DFT results

tetragonal Cs2I4Te (space group I4/mmm, #139)
functional: WC
conduction-band effective mass: 0.64 m_e

monoclinic CdCuGaHgSe4 (space group C2, #5)
functional: HSE
calculated band gap: 0.92 eV

orthorhombic GaLa2Te (space group Cmcm, #63), (001) slab, 17.4 Å film
functional: mBEEF
work function: 2.85 eV

monoclinic Cd3SSe2 (space group Cc, #9), substitutional As impurity at the S site, 1 in 6
functional: DD-PBE0
remark: doubtful
calculated widest DOS gap near the Fermi level EF: 0.552 eV

cubic InRhZnZr (space group F-43m, #216), neutral vacancy on the Rh sublattice, 32-atom cell
functional: r²SCAN
density of electronic states g(E) within roughly 0.4 eV on either side of the Fermi level: 0.390 states/eV per atom

Sn2Ge2S3Se5 (space group P3m1), neutral Sn-on-Ge antisite (next to 6 Se), 36-atom cell, from the pure elements
functional: LDA
formation energy E_f: -0.47 eV

tetragonal Hf2NiZr (space group P4/mmm, #123)
functional: AM05
density of electronic states g(E) within roughly 0.4 eV on either side of the Fermi level: 0.968 states/eV per atom

monoclinic BiSe6Sn5 (space group C2/m, #12)
functional: TM
density of electronic states g(E) within roughly 0.4 eV on either side of the Fermi level: 0.313 states/eV per atom